Within Boltzmann equation in PET-MAD, on a structure that the potential relaxed and DFT didn't, Y2O2HF in R3m (temperature: 300) is found to have a mean lattice thermal conductivity at 300 K by the Boltzmann equation in a learned potential of 11.17 W/(m K), a lattice thermal conductivity in its best direction at 300 K by the Boltzmann equation in a learned potential of 11.33 W/(m K), a lattice thermal conductivity in its worst direction at 300 K by the Boltzmann equation in a learned potential of 10.86 W/(m K), a ratio of the best direction's lattice thermal conductivity to the worst's at 300 K by the Boltzmann equation in a learned potential of 1.04, a mean lattice thermal conductivity with one isotope of each element at 300 K by the Boltzmann equation in a learned potential of 11.18 W/(m K) and a mean width of the phonons, as a share of their frequency, at 300 K by the Boltzmann equation in a learned potential of 2.09 %. tetragonal strontium mercury antimonide (SrHg$_{2}$Sb$_{2}$) in I4$_{1}$/amd (temperature: 300) was studied in Boltzmann equation in PET-MAD, on a structure that the potential relaxed and DFT didn't, where its mean lattice thermal conductivity at 300 K by the Boltzmann equation in a learned potential equals 0.94 W/(m K), its lattice thermal conductivity in its best direction at 300 K by the Boltzmann equation in a learned potential equals 1.22 W/(m K), its lattice thermal conductivity in its worst direction at 300 K by the Boltzmann equation in a learned potential equals 0.37 W/(m K), its ratio of the best direction's lattice thermal conductivity to the worst's at 300 K by the Boltzmann equation in a learned potential equals 3.27, its mean lattice thermal conductivity with one isotope of each element at 300 K by the Boltzmann equation in a learned potential equals 0.94 W/(m K) and its mean width of the phonons, as a share of their frequency, at 300 K by the Boltzmann equation in a learned potential equals 3.78 %. rhombohedral ordered BeTe$_{0.25}$Se$_{0.75}$ in R3m (temperature: 300, grain: 20) was studied in Boltzmann equation in PET-MAD, on a structure that the potential relaxed and DFT didn't, where its mean lattice thermal conductivity at 300 K by the Boltzmann equation in a learned potential equals 46.26 W/(m K), its lattice thermal conductivity in its best direction at 300 K by the Boltzmann equation in a learned potential equals 54.03 W/(m K), its lattice thermal conductivity in its worst direction at 300 K by the Boltzmann equation in a learned potential equals 30.71 W/(m K), its ratio of the best direction's lattice thermal conductivity to the worst's at 300 K by the Boltzmann equation in a learned potential equals 1.76, its mean lattice thermal conductivity with one isotope of each element at 300 K by the Boltzmann equation in a learned potential equals 72.15 W/(m K) and its mean width of the phonons, as a share of their frequency, at 300 K by the Boltzmann equation in a learned potential equals 0.27 %. Within Boltzmann equation in PET-MAD, on a structure that the potential relaxed and DFT didn't, Rb3YBi2 in Ibam (temperature: 300) is found to have a mean lattice thermal conductivity at 300 K by the Boltzmann equation in a learned potential of 0.58 W/(m K), a lattice thermal conductivity in its best direction at 300 K by the Boltzmann equation in a learned potential of 0.85 W/(m K), a lattice thermal conductivity in its worst direction at 300 K by the Boltzmann equation in a learned potential of 0.41 W/(m K), a ratio of the best direction's lattice thermal conductivity to the worst's at 300 K by the Boltzmann equation in a learned potential of 2.10, a mean lattice thermal conductivity with one isotope of each element at 300 K by the Boltzmann equation in a learned potential of 0.58 W/(m K) and a mean width of the phonons, as a share of their frequency, at 300 K by the Boltzmann equation in a learned potential of 3.01 %. MgCd3S4 in P-43m (temperature: 300) was studied in Boltzmann equation in PET-MAD, on a structure that the potential relaxed and DFT didn't, where its mean lattice thermal conductivity at 300 K by the Boltzmann equation in a learned potential equals 8.69 W/(m K), its lattice thermal conductivity in its best direction at 300 K by the Boltzmann equation in a learned potential equals 8.69 W/(m K), its lattice thermal conductivity in its worst direction at 300 K by the Boltzmann equation in a learned potential equals 8.69 W/(m K), its ratio of the best direction's lattice thermal conductivity to the worst's at 300 K by the Boltzmann equation in a learned potential equals 1.00, its mean lattice thermal conductivity with one isotope of each element at 300 K by the Boltzmann equation in a learned potential equals 8.93 W/(m K) and its mean width of the phonons, as a share of their frequency, at 300 K by the Boltzmann equation in a learned potential equals 1.73 %. Within Boltzmann equation in PET-MAD, on a structure that the potential relaxed and DFT didn't, monoclinic lithium mercury tin selenide (Li$_{2}$Hg$_{2}$SnSe$_{5}$) in C2 (temperature: 300) is found to have a mean lattice thermal conductivity at 300 K by the Boltzmann equation in a learned potential of 0.46 W/(m K), a lattice thermal conductivity in its best direction at 300 K by the Boltzmann equation in a learned potential of 0.49 W/(m K), a lattice thermal conductivity in its worst direction at 300 K by the Boltzmann equation in a learned potential of 0.41 W/(m K), a ratio of the best direction's lattice thermal conductivity to the worst's at 300 K by the Boltzmann equation in a learned potential of 1.20, a mean lattice thermal conductivity with one isotope of each element at 300 K by the Boltzmann equation in a learned potential of 0.46 W/(m K) and a mean width of the phonons, as a share of their frequency, at 300 K by the Boltzmann equation in a learned potential of 6.62 %. Within Boltzmann equation in PET-OMat, on a structure that the potential relaxed and DFT didn't, Ni2(SeO3)F2 in Pnma (temperature: 300) (remark: without scattering by spins) is found to have a mean lattice thermal conductivity at 300 K by the Boltzmann equation in a learned potential of 5.35 W/(m K), a lattice thermal conductivity in its best direction at 300 K by the Boltzmann equation in a learned potential of 5.93 W/(m K), a lattice thermal conductivity in its worst direction at 300 K by the Boltzmann equation in a learned potential of 4.72 W/(m K), a ratio of the best direction's lattice thermal conductivity to the worst's at 300 K by the Boltzmann equation in a learned potential of 1.26, a mean lattice thermal conductivity with one isotope of each element at 300 K by the Boltzmann equation in a learned potential of 5.41 W/(m K) and a lattice thermal conductivity along a at 300 K by the Boltzmann equation in a learned potential of 5.42 W/(m K). rhombohedral V$_{2}$BaP$_{2}$O$_{8}$ in R$\bar{3}$ (temperature: 300) was studied in Boltzmann equation in PET-OMat, on a structure that the potential relaxed and DFT didn't, where its mean lattice thermal conductivity at 300 K by the Boltzmann equation in a learned potential equals 2.16 W/(m K), its lattice thermal conductivity in its best direction at 300 K by the Boltzmann equation in a learned potential equals 2.72 W/(m K), its lattice thermal conductivity in its worst direction at 300 K by the Boltzmann equation in a learned potential equals 1.03 W/(m K), its ratio of the best direction's lattice thermal conductivity to the worst's at 300 K by the Boltzmann equation in a learned potential equals 2.64, its mean lattice thermal conductivity with one isotope of each element at 300 K by the Boltzmann equation in a learned potential equals 2.17 W/(m K) and its mean width of the phonons, as a share of their frequency, at 300 K by the Boltzmann equation in a learned potential equals 2.75 %.